DFT results

compound, space group, method, remark, result, measured
tetragonal ScSi2NbO8, "I-4m2, #119", MACE-MPA-0 (machine-learned potential), -, second-order elastic constant C44 78.51 GPa; ν_H 0.310; polycrystalline P-wave velocity 8.744 km s⁻¹; transverse sound velocity v_t of the polycrystalline aggregate 4.587 km s⁻¹; Debye temperature from elastic constants 690.2 K, -
trigonal InScYN3, "P3m1, #156", PET-OMAD-S (machine-learned potential), -, second-order elastic constant C44 80.37 GPa; ν_H 0.266; polycrystalline P-wave velocity 6.943 km s⁻¹; transverse sound velocity v_t of the polycrystalline aggregate 3.921 km s⁻¹; Debye temperature from elastic constants 557.5 K, -
Cu3In, Pm-3m, GGA-PBE, -, second-order elastic constant C44 58.33 GPa; ν_H 0.355; polycrystalline P-wave velocity 4.222 km s⁻¹; transverse sound velocity v_t of the polycrystalline aggregate 2.002 km s⁻¹; Debye temperature from elastic constants 275.3 K, -
AgLaTiO4, I4mm, SevenNet-l3i5 (machine-learned potential), -, second-order elastic constant C44 25.37 GPa; ν_H 0.375; polycrystalline P-wave velocity 5.334 km s⁻¹; transverse sound velocity v_t of the polycrystalline aggregate 2.388 km s⁻¹; Debye temperature from elastic constants 337.8 K, -
CuCrTe2, P-4m2, SevenNet-0 (machine-learned potential), -, second-order elastic constant C44 15.79 GPa; ν_H 0.388; polycrystalline P-wave velocity 3.323 km s⁻¹; transverse sound velocity v_t of the polycrystalline aggregate 1.419 km s⁻¹; Debye temperature from elastic constants 157.4 K, -
Cd3B2Ge3C2, P-6m2, PET-OMat-S (machine-learned potential), -, second-order elastic constant C44 11.85 GPa; ν_H 0.383; polycrystalline P-wave velocity 4.231 km s⁻¹; transverse sound velocity v_t of the polycrystalline aggregate 1.843 km s⁻¹; Debye temperature from elastic constants 246.2 K, -
cubic WAg2O4, "Fd-3m, #227", GGA-PBEsol, -, second-order elastic constant C44 10.19 GPa, -
hexagonal InAg2Au, "P-6m2, #187", MACE-MPA-0 (machine-learned potential), -, second-order elastic constant C44 22.37 GPa; ν_H 0.392; polycrystalline P-wave velocity 2.928 km s⁻¹; transverse sound velocity v_t of the polycrystalline aggregate 1.235 km s⁻¹; Debye temperature from elastic constants 154.3 K, -
cubic Sn3As4, "P-43m, #215", LDA, -, second-order elastic constant C44 31.96 GPa; ν_H 0.275; polycrystalline P-wave velocity 3.711 km s⁻¹; transverse sound velocity v_t of the polycrystalline aggregate 2.068 km s⁻¹; Debye temperature from elastic constants 228.2 K, -
tetragonal AlLiCs2I6, "P4/mmm, #123", PET-OMAD-S (machine-learned potential), -, second-order elastic constant C44 0.38 GPa, -
Zn2TaNb3Ge4Sb2, I4mm, SevenNet-l3i5 (machine-learned potential), -, second-order elastic constant C44 38.33 GPa; ν_H 0.345; polycrystalline P-wave velocity 4.844 km s⁻¹; transverse sound velocity v_t of the polycrystalline aggregate 2.357 km s⁻¹; Debye temperature from elastic constants 298.2 K, -
CuNiAl3, P3m1, EAM (force field), -, second-order elastic constant C44 18.28 GPa; ν_H 0.441; polycrystalline P-wave velocity 4.896 km s⁻¹; transverse sound velocity v_t of the polycrystalline aggregate 1.592 km s⁻¹; Debye temperature from elastic constants 214.7 K, -
cubic Cu, "Fm-3m, #225", r²SCAN, -, second-order elastic constant C44 91.93 GPa, C44 75.4 GPa (fcc)
rhombohedral In2PSb, "R3m, #160", GGA-PBE, -, second-order elastic constant C44 20.33 GPa, -
face-centered cubic Au, -, LDA, -, second-order elastic constant C44 37.49 GPa, "C44 42 GPa (fcc, 298 K)"
InGaAlAs3, P3m1, GGA-PBE, -, second-order elastic constant C44 29.83 GPa, -
tetragonal In2ScYN4, "P4/mmm, #123", PET-OMAD-S (machine-learned potential), -, second-order elastic constant C44 105.0 GPa, -
Ti4CrFe2Pt, R3m, SevenNet-0 (machine-learned potential), -, second-order elastic constant C44 39.23 GPa, -
trigonal SnGe, "P3m1, #156", GFN1-xTB (tight binding), -, second-order elastic constant C44 15.30 GPa; ν_H 0.404; Vickers hardness predicted by an empirical model 1.823 GPa; polycrystalline P-wave velocity 3.665 km s⁻¹; transverse sound velocity v_t of the polycrystalline aggregate 1.471 km s⁻¹; Debye temperature from elastic constants 162.4 K, -
tetragonal SnPbCs2Cl6, "P4/mmm, #123", PET-MAD-S 1.6 (machine-learned potential), -, second-order elastic constant C44 5.59 GPa, -
rhombohedral Ge2SeTe, "R-3m, #166", PET-OMat-S (machine-learned potential), -, second-order elastic constant C44 49.19 GPa; ν_H 0.245; polycrystalline P-wave velocity 4.009 km s⁻¹; transverse sound velocity v_t of the polycrystalline aggregate 2.329 km s⁻¹; Debye temperature from elastic constants 263.5 K, -
trigonal Hg2SSe, "P3m1, #156", GGA-PBE, -, second-order elastic constant C44 11.92 GPa; ν_H 0.360; polycrystalline P-wave velocity 2.971 km s⁻¹; transverse sound velocity v_t of the polycrystalline aggregate 1.388 km s⁻¹; Debye temperature from elastic constants 151.4 K, -
CuAu-ordered InGaSb2, P-4m2, r²SCAN, doubtful, second-order elastic constant C44 32.35 GPa; ν_H 0.262; Vickers hardness predicted by an empirical model 3.803 GPa; polycrystalline P-wave velocity 3.747 km s⁻¹; transverse sound velocity v_t of the polycrystalline aggregate 2.128 km s⁻¹; Debye temperature from elastic constants 222.0 K, -
rhombohedral AlScY2O6, "R-3, #148", MACE-MPA-0 (machine-learned potential), -, second-order elastic constant C44 58.97 GPa; ν_H 0.277; polycrystalline P-wave velocity 7.035 km s⁻¹; transverse sound velocity v_t of the polycrystalline aggregate 3.908 km s⁻¹; Debye temperature from elastic constants 570.9 K, -